DFT results

We ran r²SCAN+rVV10 on orthorhombic Cd3GaSb3 [C222_1, no. 20] and found that its density ρ is 6.29 g/cc, its atomization energy per atom is 2.15 eV atom⁻¹ and its electronic DOS g(EF) is 0.255 per eV per atom. We ran r²SCAN+U+rVV10 on trigonal MnInCrI6 [P-31c, no. 163] and found that its density ρ is 5.31 g/cc, its decomposition energy ΔEd (compound minus competing phases) is 104 meV/atom and its electronic DOS g(EF) is 0.08 per eV per atom. We ran r2SCAN on hexagonal CsCr3S3 [P6_3/m, no. 176] and found that its density ρ is 3.87 g/cc, its decomposition energy ΔEd (compound minus competing phases) is -26 meV/atom and its atomization energy per atom is 3.87 eV atom⁻¹. We ran r2SCAN on tetragonal TaNiIr2 [P4/mmm, no. 123] and found that its density ρ is 18.54 g/cc, its decomposition energy ΔEd (compound minus competing phases) is 41 meV/atom, its atomization energy per atom is 7.29 eV atom⁻¹ and its electronic DOS g(EF) is 0.39 per eV per atom. When monoclinic sodium manganese dioxide [C2/m, no. 12] is calculated with r²SCAN+U+rVV10, the density ρ is 4.22 g/cc and the decomposition energy ΔEd (compound minus competing phases) is 43 meV/atom. In experiments on NaMnO2 (β, Pmmn), the density is 4.2 g/cm³. We ran PBE on Nb3B4 [Immm] and found that its density ρ is 7.27 g/cc, its atomization energy per atom is 7.36 eV atom⁻¹ and its electronic DOS g(EF) is 0.30 per eV per atom. In experiments on Nb3B4 (Immm), the density is 7.28 g/cm³ (orthorhombic, theoretical density). We ran r²SCAN+U on rhombohedral AlCrO3 [R3c, no. 161] and found that its density ρ is 4.62 g/cc and its decomposition energy ΔEd (compound minus competing phases) is 17 meV/atom. When K3LuV2O8 [P-3m1] is calculated with r2SCAN, the density ρ is 3.89 g/cc, the decomposition energy ΔEd (compound minus competing phases) is -37 meV/atom and the atomization energy per atom is 5.58 eV atom⁻¹. When Pr3Au3Bi4 [I-43d] is calculated with PBE, the density ρ is 11.00 g/cc. We ran r2SCAN on monoclinic Ac2NiVO6 [C2/m, no. 12] and found that its density ρ is 8.88 g/cc and its atomization energy per atom is 6.33 eV atom⁻¹. When trigonal Ba2SrI6 [P-3, no. 147] is calculated with r²SCAN+rVV10, the density ρ is 5.00 g/cc and the atomization energy per atom is 3.72 eV atom⁻¹. When hexagonal La2Pt3Sn3 [P6_3/mcm, no. 193] (non-spin-polarized) is calculated with r2SCAN, the density ρ is 9.84 g/cc, the atomization energy per atom is 5.16 eV atom⁻¹ and the electronic DOS g(EF) is 0.543 per eV per atom.